First-principles data

orthorhombic Cu₃F₈S (C222) by DFT (PBEsol) → largest spin moment on one atom 0.336 μB
tetragonal AlMn₂Pt₃ (P4mm) by optB88-vdW (remark: doubtful: it includes the strain energy of another functional's geometry) → energy of formation -0.45 eV/atom
tetragonal Ge₂MnNd₂Re (P4̄m2) by DFT (PBEsol) → net moment 1.67 μB/atom
rhombohedral C₄H₆N₄O₄ (R3̄), at a pressure of 4 GPa by r²SCAN+D3(BJ) → lowest optical phonon at the zone centre (negative if imaginary) 54.08 cm⁻¹
Li2PbI4 (Imma) by DFT (PBEsol) → hole mass (harmonic mean over directions) 0.117 m_e, shear modulus (Hill average) 9.57 GPa, Young's modulus (Hill average) 24.94 GPa, Poisson's ratio (Hill average) 0.303, longitudinal speed of sound in a polycrystal 2.600 km/s
Sc2Mn3Fe (P63/mmc) by WC → density of states within about 0.4 eV of the Fermi level 1.125 states/eV per atom, spin polarisation near the Fermi level 3.04 %, largest spin moment on one atom 0.947 μB
tetragonal Ga₂Tl (I4/mmm) by DFT (PBEsol) → energy of formation 0.08 eV/atom
rhombohedral Hf₂N₅NbTi₂ (R3̄m) by DFT (LDA) → density of states within about 0.2 eV of the Fermi level 0.347 states/eV per atom
tetragonal Cl₄I₂Rb₂Sn (I4/mmm) by GW (G₀W₀@r²SCAN) → calculated band gap 3.66 eV
tetragonal GeIn₅S₄ (I4/m) by SevenNet-l3i5 (machine-learned potential) → bulk modulus 43 GPa
trigonal GeSiTa₄V₆ (P3̄m1), (0001) in-plane biaxial strain of +2%, no out-of-plane cell relaxation by DFT (r2SCAN) → density of states within about 0.4 eV of the Fermi level 1.082 states/eV per atom, energy relative to the unstrained cell 14.60 meV/atom, mean in-plane stress, positive in tension 7.371 GPa
AlB2-type ZrB2 (P6/mmm), -2% uniaxial strain along [1-100] by DFT (r2SCAN) → calculated band gap 0.00 eV
CO2 (R-3c), at 1 GPa by HSE06+D3 → change in volume -9.760 %
cubic LaPt₃ (Pm3̄m) by OFR2 → energy of formation -0.86 eV/atom
MnCo5Tl6 (Cmmm), +2% biaxial strain in the (001) plane, other dimensions held by DFT (r2SCAN) → net moment 0.98 μB/atom
trigonal Cd₅PbS₃Se₃ (P3m1) by DFT (r2SCAN) → hole mass (harmonic mean over directions) 0.461 m_e
triclinic CH₂P₄ (P1) by DFT (LDA) (remark: doubtful: it includes the strain energy of another functional's geometry) → energy of formation 0.29 eV/atom
tetragonal Ge₂NpRh₂ (I4/mmm), [001] axis strained uniaxially by +1.5% by PBEsol+SOC → density of states within about 0.2 eV of the Fermi level 1.462 states/eV per atom, largest spin moment on one atom 3.304 μB, largest orbital moment on one atom, in size 3.274 μB
trigonal BeCd₃Mg₂S₆ (P3m1) by DFT (PBEsol) → lowest optical phonon at the zone centre (negative if imaginary) 27.25 cm⁻¹
trigonal Hf₃N₆RuZr₂ (P3m1) by DFT (PBEsol) → energy of formation -1.37 eV/atom
triclinic C₅H₄N₂O₃Se₂ (P1̄), at the lattice parameters of C₅H₄N₂O₃S₂ by rVV10 (remark: doubtful) → hole mass (harmonic mean over directions) 2.199 m_e
rhombohedral Si₃Sn₄ (R3m), (0001) in-plane biaxial strain of +2%, no out-of-plane cell relaxation by DFT (PBEsol) → density of states within about 0.4 eV of the Fermi level 0.116 states/eV per atom, energy relative to the unstrained cell 8.504 meV/atom, mean in-plane stress, positive in tension 2.340 GPa
LaGd3Cd12 (P-6m2) by DFT (PBEsol) → density of states within about 0.4 eV of the Fermi level 0.991 states/eV per atom, spin polarisation near the Fermi level -43.28 %, largest spin moment on one atom 7.098 μB
orthorhombic BaBrS (Immm) by r²SCANh → calculated band gap 3.40 eV
hexagonal InN₂STi₄ (P6̄m2), +2.4% isotropic strain within the (112̄0) plane by vdW-DF-cx → density of states within about 0.2 eV of the Fermi level 0.540 states/eV per atom, energy relative to the unstrained cell 14.78 meV/atom, mean in-plane stress, positive in tension 7.523 GPa
rhombohedral CdPb₄S₃Se₂ (R3m) by DFT (r2SCAN) (remark: doubtful) → mean electron mass 0.18 m_e
hexagonal BaGe₂ (barium digermanide) (P6/mmm) by OFR2 (remark: doubtful) → mean Fermi velocity 5.141 10⁵ m/s
orthorhombic Al₃IrTi₂ (Cmmm) by DFT (r2SCAN) → energy of formation -0.67 eV/atom
trigonal C₄Mo₃Ti₃ (P3m1) by DFT (r2SCAN) → volume 12.3 Å³/atom
monoclinic Co₂Ni₈PdPt (C2/m) by DFT (r2SCAN) → volume 11.5 Å³/atom
tetragonal CdPb₄Se₅ (I4/mmm) by PET-OMat-S (machine-learned potential) → lowest optical phonon at the zone centre (negative if imaginary) -52.27 cm⁻¹
trigonal SnBr₂ (tin(II) bromide) (P3̄m1), at the lattice parameters of GeBr₂ by rev-vdW-DF2 → shear modulus (Hill average) 11.12 GPa, Young's modulus (Hill average) 30.17 GPa, elastic constant C11 49.77 GPa, elastic constant C12 22.93 GPa, elastic constant C13 29.43 GPa